Calculated properties

In$_4$GaSc$_3$N$_8$ (indium gallium scandium nitride) in P3m1, #156 by revTPSS -> formation energy -0.59 eV per atom
WNbCN in R3m, #160 by DFT (LDA) (remark: doubtful: it includes the strain energy of another functional's geometry) -> formation energy -0.54 eV per atom